First-principles data

compound; symmetry; theory; remark; result; expt.
SrMg3(P2O7)2; P21/c; r2SCAN; -; "ω_max 1249 cm-1; zone-center wavenumber νLO of the highest longitudinal mode 1249 cm-1; average phonon frequency 505 cm-1; Debye temp. (from avg. phonon frequency) 968 K; largest gap in the vibrational density of states (VDOS) 171 cm-1; zero-point vibrational energy (ZPVE) 93.8 meV/atom"; -
NaGe3P3; Pmc21, No. 26; r2SCAN; -; "ω_max 400 cm-1; average phonon frequency 219 cm-1; Debye temp. (from avg. phonon frequency) 420 K; largest gap in the vibrational density of states (VDOS) 72 cm-1; zero-point vibrational energy (ZPVE) 40.8 meV/atom; constant-volume specific heat (Cv, 298 K) 0.468 J g⁻¹ K⁻¹"; -
RuBaCl6; C2/c, No. 15; r2SCAN+rVV10; -; "ω_max 358 cm-1; zone-center wavenumber νLO of the highest longitudinal mode 357 cm-1; average phonon frequency 172 cm-1; Debye temp. (from avg. phonon frequency) 330 K; largest gap in the vibrational density of states (VDOS) 52 cm-1; zero-point vibrational energy (ZPVE) 32.0 meV/atom"; -
SrLi4P2; R-3m, No. 166; r2SCAN; -; "ω_max 477 cm-1; zone-center wavenumber νLO of the highest longitudinal mode 475 cm-1; average phonon frequency 271 cm-1; Debye temp. (from avg. phonon frequency) 520 K; largest gap in the vibrational density of states (VDOS) 6 cm-1; zero-point vibrational energy (ZPVE) 50.4 meV/atom"; -
YPS; Pnma, No. 62; r2SCAN; -; "ω_max 425 cm-1; average phonon frequency 224 cm-1; Debye temp. (from avg. phonon frequency) 429 K; largest gap in the vibrational density of states (VDOS) 41 cm-1; zero-point vibrational energy (ZPVE) 41.6 meV/atom; constant-volume specific heat (Cv, 298 K) 0.442 J g⁻¹ K⁻¹"; -
SrTi(PO4)2; C2/c; r2SCAN; -; "ω_max 1195 cm-1; zone-center wavenumber νLO of the highest longitudinal mode 1194 cm-1; average phonon frequency 482 cm-1; Debye temp. (from avg. phonon frequency) 924 K; largest gap in the vibrational density of states (VDOS) 235 cm-1; zero-point vibrational energy (ZPVE) 89.6 meV/atom"; -
marcasite-type FeP2; Pnnm; r2SCAN; -; "ω_max 504 cm-1; zone-center wavenumber νLO of the highest longitudinal mode 498 cm-1; average phonon frequency 339 cm-1; Debye temp. (from avg. phonon frequency) 650 K; largest gap in the vibrational density of states (VDOS) 0 cm-1; zero-point vibrational energy (ZPVE) 63.0 meV/atom"; -
Ca2ScAlS5; Cmc21; r2SCAN; -; "ω_max 537 cm-1; zone-center wavenumber νLO of the highest longitudinal mode 537 cm-1; average phonon frequency 225 cm-1; Debye temp. (from avg. phonon frequency) 432 K; largest gap in the vibrational density of states (VDOS) 39 cm-1; zero-point vibrational energy (ZPVE) 41.9 meV/atom"; -
Zn2Pr; Imma, No. 74; r2SCAN; -; "ω_max 182 cm-1; average phonon frequency 113 cm-1; Debye temp. (from avg. phonon frequency) 216 K; largest gap in the vibrational density of states (VDOS) 0 cm-1; zero-point vibrational energy (ZPVE) 20.9 meV/atom; constant-volume specific heat (Cv, 298 K) 0.268 J g⁻¹ K⁻¹"; -
LiSr3IrO6; C2/c; r2SCAN; -; "ω_max 689 cm-1; average phonon frequency 295 cm-1; Debye temp. (from avg. phonon frequency) 565 K; largest gap in the vibrational density of states (VDOS) 94 cm-1; zero-point vibrational energy (ZPVE) 54.8 meV/atom; constant-volume specific heat (Cv, 298 K) 0.406 J g⁻¹ K⁻¹"; -
Sr6Mg23; Fm-3m; r2SCAN; -; "ω_max 272 cm-1; average phonon frequency 155 cm-1; Debye temp. (from avg. phonon frequency) 297 K; largest gap in the vibrational density of states (VDOS) 10 cm-1; zero-point vibrational energy (ZPVE) 28.7 meV/atom; constant-volume specific heat (Cv, 298 K) 0.633 J g⁻¹ K⁻¹"; -
TaB; Cmcm; r2SCAN; -; "ω_max 675 cm-1; average phonon frequency 377 cm-1; Debye temp. (from avg. phonon frequency) 724 K; largest gap in the vibrational density of states (VDOS) 245 cm-1; zero-point vibrational energy (ZPVE) 70.2 meV/atom; constant-volume specific heat (Cv, 298 K) 0.193 J g⁻¹ K⁻¹"; -
MgK2B4N4H20; I41/a, No. 88; r2SCAN; has imaginary modes; "ω_max 3499 cm-1; zone-center wavenumber νLO of the highest longitudinal mode 3499 cm-1"; -
CdAg2GeTeSe3; Cm, No. 8; r2SCAN+rVV10; may be too low, without LO-TO splitting; ω_max 275 cm-1; -
Pd2Y2O5; P42/m, No. 84; r2SCAN; -; "ω_max 647 cm-1; zone-center wavenumber νLO of the highest longitudinal mode 647 cm-1; average phonon frequency 328 cm-1; Debye temp. (from avg. phonon frequency) 630 K; largest gap in the vibrational density of states (VDOS) 0 cm-1; zero-point vibrational energy (ZPVE) 61.1 meV/atom"; -
WOF3; P212121, No. 19; r2SCAN+U; -; "ω_max 939 cm-1; zone-center wavenumber νLO of the highest longitudinal mode 939 cm-1; average phonon frequency 329 cm-1; Debye temp. (from avg. phonon frequency) 631 K; largest gap in the vibrational density of states (VDOS) 83 cm-1; zero-point vibrational energy (ZPVE) 61.2 meV/atom"; -
BiYCaSe4; P2/m, No. 10; r2SCAN+rVV10; -; "ω_max 245 cm-1; zone-center wavenumber νLO of the highest longitudinal mode 245 cm-1; average phonon frequency 128 cm-1; Debye temp. (from avg. phonon frequency) 246 K; largest gap in the vibrational density of states (VDOS) 0 cm-1; zero-point vibrational energy (ZPVE) 23.9 meV/atom"; -
YBO3; Cmcm; r2SCAN; -; "ω_max 1207 cm-1; average phonon frequency 514 cm-1; Debye temp. (from avg. phonon frequency) 986 K; largest gap in the vibrational density of states (VDOS) 51 cm-1; zero-point vibrational energy (ZPVE) 95.6 meV/atom; constant-volume specific heat (Cv, 298 K) 0.528 J g⁻¹ K⁻¹"; -
Mg2CaP2; P-3m1, No. 164; r2SCAN; -; "ω_max 401 cm-1; zone-center wavenumber νLO of the highest longitudinal mode 401 cm-1; average phonon frequency 235 cm-1; Debye temp. (from avg. phonon frequency) 450 K; largest gap in the vibrational density of states (VDOS) 0 cm-1; zero-point vibrational energy (ZPVE) 43.6 meV/atom"; -
CaYO2(O2); Cm; r2SCAN; "has imaginary modes; may be too low, without LO-TO splitting"; ω_max 1199 cm-1; -
La2BaO4; Fd-3m, No. 227; r2SCAN; -; "ω_max 493 cm-1; zone-center wavenumber νLO of the highest longitudinal mode 492 cm-1; average phonon frequency 231 cm-1; Debye temp. (from avg. phonon frequency) 443 K; largest gap in the vibrational density of states (VDOS) 75 cm-1; zero-point vibrational energy (ZPVE) 42.9 meV/atom"; -
C6H8MnO4S2; P21212, No. 18; r2SCAN+rVV10; -; "ω_max 3096 cm-1; zone-center wavenumber νLO of the highest longitudinal mode 3096 cm-1; average phonon frequency 1004 cm-1; Debye temp. (from avg. phonon frequency) 1925 K; largest gap in the vibrational density of states (VDOS) 1364 cm-1; zero-point vibrational energy (ZPVE) 186.7 meV/atom"; -
Ag2C2O5; P1, No. 1; r2SCAN; -; "ω_max 1783 cm-1; zone-center wavenumber νLO of the highest longitudinal mode 1782 cm-1; average phonon frequency 508 cm-1; Debye temp. (from avg. phonon frequency) 975 K; largest gap in the vibrational density of states (VDOS) 225 cm-1; zero-point vibrational energy (ZPVE) 94.5 meV/atom"; -
PtS2; R-3m; r2SCAN+rVV10; -; "ω_max 365 cm-1; average phonon frequency 251 cm-1; Debye temp. (from avg. phonon frequency) 482 K; largest gap in the vibrational density of states (VDOS) 79 cm-1; zero-point vibrational energy (ZPVE) 46.7 meV/atom; constant-volume specific heat (Cv, 298 K) 0.252 J g⁻¹ K⁻¹"; -
NiBi12O20; C2, No. 5; r2SCAN+U; may be too low, without LO-TO splitting; ω_max 633 cm-1; -
matlockite-type BiOI; -; r2SCAN+rVV10; -; "ω_max 497 cm-1; zone-center wavenumber νLO of the highest longitudinal mode 497 cm-1; average phonon frequency 174 cm-1; Debye temp. (from avg. phonon frequency) 333 K; largest gap in the vibrational density of states (VDOS) 77 cm-1; zero-point vibrational energy (ZPVE) 32.3 meV/atom"; Debye temperature = 146 K (matlockite (PbFCl type), single crystal)
Ba3Se2S; C2/c; r2SCAN+rVV10; -; "ω_max 221 cm-1; zone-center wavenumber νLO of the highest longitudinal mode 221 cm-1; average phonon frequency 109 cm-1; Debye temp. (from avg. phonon frequency) 209 K; largest gap in the vibrational density of states (VDOS) 0 cm-1; zero-point vibrational energy (ZPVE) 20.3 meV/atom"; -
Ag3PO4; Pmn21, No. 31; r2SCAN; -; "ω_max 1064 cm-1; zone-center wavenumber νLO of the highest longitudinal mode 1062 cm-1; average phonon frequency 340 cm-1; Debye temp. (from avg. phonon frequency) 653 K; largest gap in the vibrational density of states (VDOS) 366 cm-1; zero-point vibrational energy (ZPVE) 63.3 meV/atom"; -
Gd3MgAlS7; P63; r2SCAN; -; "ω_max 490 cm-1; zone-center wavenumber νLO of the highest longitudinal mode 489 cm-1; average phonon frequency 215 cm-1; Debye temp. (from avg. phonon frequency) 412 K; largest gap in the vibrational density of states (VDOS) 65 cm-1; zero-point vibrational energy (ZPVE) 40.0 meV/atom"; -
Ta2CaO6; P42/mnm, No. 136; r2SCAN; -; "ω_max 881 cm-1; average phonon frequency 359 cm-1; Debye temp. (from avg. phonon frequency) 689 K; largest gap in the vibrational density of states (VDOS) 81 cm-1; zero-point vibrational energy (ZPVE) 66.8 meV/atom; constant-volume specific heat (Cv, 298 K) 0.344 J g⁻¹ K⁻¹"; -
Sn2Sr5P6; Pbam, No. 55; r2SCAN+rVV10; -; "ω_max 336 cm-1; zone-center wavenumber νLO of the highest longitudinal mode 336 cm-1; average phonon frequency 170 cm-1; Debye temp. (from avg. phonon frequency) 326 K; largest gap in the vibrational density of states (VDOS) 15 cm-1; zero-point vibrational energy (ZPVE) 31.6 meV/atom"; -
Sn3S4; C2/m, No. 12; r2SCAN+rVV10; -; "ω_max 330 cm-1; zone-center wavenumber νLO of the highest longitudinal mode 330 cm-1; average phonon frequency 163 cm-1; Debye temp. (from avg. phonon frequency) 313 K; largest gap in the vibrational density of states (VDOS) 0 cm-1; zero-point vibrational energy (ZPVE) 30.4 meV/atom"; -